Simulation summary

- amorphous SiO2 (low density), one CO molecule, at one cell's limiting aperture, a ring window of 9 Si and 9 O atoms, centered 2.88 Å from the closest atom of the undeformed glass, nearest contact C–O 2.85 Å: r2SCAN on r2SCAN+rVV10 geometries (remark: not checked against measurements; the glass is a bond-switching model) permeation activation energy EP (maximum along the most favorable pathway through the glass, measured from the free gas) 0.07 eV, overall diffusion barrier along the optimal minimum-energy path (MEP) through the glass, referenced to the lowest-energy site 0.19 eV
- bare (001) surface of C54-TiSi2, F atom (in F3S; bonded to S; F-S 1.73 Å) of reacted SF6 (split into F3S (on Si) and 3 × F (on Ti)), adsorption density 0.64 nm⁻²: r2SCAN ΔSCF on r2SCAN+rVV10 geometries (remark: not checked against measurements; the thin slab distorts; the surface is metastable, as it has a lower form; other products may be lower; a charge-transfer final state, so the main line may lie higher) F 1s binding energy shift relative to F bonded to S in gas-phase SF6 (work function of the adsorbate-free surface added) -7.56 eV, final-state contribution to the F 1s core-level shift relative to F bonded to S in gas-phase SF6, with the work function of the adsorbate-free surface added -3.74 eV
- the gas-phase dissociative ionization e⁻ + Ga(tBu)3 → Ga(tBu)2⁺ + tBu + 2 e⁻: r2SCAN-D4//ωB97X-D3(BJ) (remark: not checked against measurements) thermodynamic threshold (T = 0 K) 7.79 eV
- a-InGaZnO (In:Ga:Zn = 1:4:1), O atom (neighbours Ga at 1.85 Å (which has 3 O), Ga at 1.85 Å (4 O), Ga at 1.92 Å (5 O); 2.95 Å from the defect) at an O vacancy (charge +1; the missing O was bonded to 1 In and 2 Ga; nearest metals Ga at 1.7 Å, Ga at 2.2 Å, In at 2.5 Å, Ga at 3.1 Å and Ga at 3.4 Å): r2SCAN (remark: not checked against measurements; a learned potential made the glass; this form is never the stable one in HSE06) contact hyperfine parameter for O-17 -70.3 MHz, smallest-magnitude principal value of the ¹⁷O hyperfine tensor -58.5 MHz, ¹⁷O hyperfine tensor eigenvalue of second-largest magnitude -58.9 MHz, principal ¹⁷O hyperfine coupling constant of largest magnitude -93.5 MHz